crystal	symmetry	method	result
Ce4B4At5	C2/m	r²SCAN+rVV10	electrons per atom (filled shells, At 6p) 5.2; band centre from the valence band top (filled shells, At 6p) -3.91 eV
Ba₃ThS₇	Imm2, No. 44	r²SCAN+rVV10	electrons per atom (filled shells, Ba 5p) 6.0; band centre from the valence band top (filled shells, Ba 5p) -11.84 eV; electrons per atom (filled shells, Th 6d) 2.3; electrons per atom (filled shells, Th 5f) 0.7; band centre from the valence band top (filled shells, Th 5f) -1.05 eV; electrons per atom (filled shells, S 3p) 4.8
CaBiO₂F	P2₁/m, No. 11	r²SCAN	electrons per atom (filled shells, Bi 6s) 1.6; band centre from the valence band top (filled shells, Bi 6s) -8.46 eV; electrons per atom (filled shells, Bi 6p) 1.5; band centre from the valence band top (filled shells, Bi 6p) -3.30 eV; electrons per atom (filled shells, O 2p) 5.1; band centre from the valence band top (filled shells, O 2p) -2.08 eV
ZnGa₅Sn	P4/mmm, No. 123	r²SCAN	electrons per atom (filled shells, Sn 5s) 1.4; band centre from the Fermi level (filled shells, Sn 5s) -6.64 eV; electrons per atom (filled shells, Sn 5p) 2.3; band centre from the Fermi level (filled shells, Sn 5p) -3.44 eV
BiP₂O₇	P2₁, No. 4	r²SCAN	electrons per atom (filled shells, Bi 6s) 1.6; band centre from the Fermi level (filled shells, Bi 6s) -8.46 eV; electrons per atom (filled shells, Bi 6p) 1.1; band centre from the Fermi level (filled shells, Bi 6p) -5.92 eV; electrons per atom (filled shells, P 3p) 1.1; band centre from the Fermi level (filled shells, P 3p) -5.94 eV
Y6CP2Se3	C2/m	r²SCAN	electrons per atom (filled shells, Y 4d) 2.0; electrons per atom (filled shells, C 2p) 3.4; band centre from the Fermi level (filled shells, C 2p) -2.12 eV; electrons per atom (filled shells, P 3p) 4.0; band centre from the Fermi level (filled shells, P 3p) -3.27 eV; electrons per atom (filled shells, Se 4p) 4.7
pyrochlore Ho₂Ti₂O₇	-	r²SCAN	electrons per atom (filled shells, Ho 5d) 1.1; band centre from the valence band top (filled shells, Ho 5d) -3.02 eV; electrons per atom (filled shells, Ti 3d) 1.9; band centre from the valence band top (filled shells, Ti 3d) -3.23 eV; electrons per atom (filled shells, O 2p) 4.9; band centre from the valence band top (filled shells, O 2p) -2.27 eV
AgRe₄O₈F₁₃	C2, No. 5	r²SCAN+rVV10	electrons per atom (filled shells, Ag 4d) 9.9; band centre from the valence band top (filled shells, Ag 4d) -0.22 eV; electrons per atom (filled shells, Re 5d) 3.7; band centre from the valence band top (filled shells, Re 5d) -5.76 eV; electrons per atom (filled shells, O 2p) 4.4; band centre from the valence band top (filled shells, O 2p) -3.14 eV
La₄NiSb	P2₁/m, No. 11	r²SCAN	electrons per atom (filled shells, Sb 5s) 1.5; band centre from the Fermi level (filled shells, Sb 5s) -9.35 eV; electrons per atom (filled shells, Sb 5p) 3.7; band centre from the Fermi level (filled shells, Sb 5p) -2.65 eV
C₂₆H₁₀N₄S₄	P-1, No. 2	r²SCAN+rVV10	electrons per atom (filled shells, C 2p) 2.7; band centre from the valence band top (filled shells, C 2p) -5.50 eV; electrons per atom (filled shells, H 1s) 0.7; band centre from the valence band top (filled shells, H 1s) -6.67 eV; electrons per atom (filled shells, N 2p) 3.5; band centre from the valence band top (filled shells, N 2p) -4.10 eV
Rb6I2BrCl3	C2/m	r²SCAN+rVV10	electrons per atom (filled shells, Cl 3p) 5.8; band centre from the valence band top (filled shells, Cl 3p) -1.46 eV
C₁₀H₆ClNO₂	P2₁/c, No. 14	r²SCAN+rVV10	electrons per atom (filled shells, C 2p) 2.7; band centre from the valence band top (filled shells, C 2p) -4.93 eV; electrons per atom (filled shells, H 1s) 0.7; band centre from the valence band top (filled shells, H 1s) -5.94 eV; electrons per atom (filled shells, O 2p) 4.3; band centre from the valence band top (filled shells, O 2p) -4.53 eV
YbSn3	Pm-3m	r²SCAN	electrons per atom (filled shells, Sn 5p) 2.4; band centre from the Fermi level (filled shells, Sn 5p) -3.14 eV
SiTe2	I-42d	r²SCAN+rVV10	electrons per atom (filled shells, Si 3p) 2.5; electrons per atom (filled shells, Te 5s) 1.8; band centre from the valence band top (filled shells, Te 5s) -10.81 eV; electrons per atom (filled shells, Te 5p) 4.2; band centre from the valence band top (filled shells, Te 5p) -2.36 eV
Zr₄CP₂N	P-3m1, No. 164	r²SCAN	electrons per atom (filled shells, Zr 4d) 2.8; band centre from the Fermi level (filled shells, Zr 4d) -3.07 eV; electrons per atom (filled shells, C 2p) 3.3; band centre from the Fermi level (filled shells, C 2p) -2.94 eV; electrons per atom (filled shells, P 3p) 3.8; band centre from the Fermi level (filled shells, P 3p) -3.13 eV
BaIr₂Sn₂	I4/mmm, No. 139	r²SCAN	electrons per atom (filled shells, Sn 5p) 2.8; band centre from the Fermi level (filled shells, Sn 5p) -3.47 eV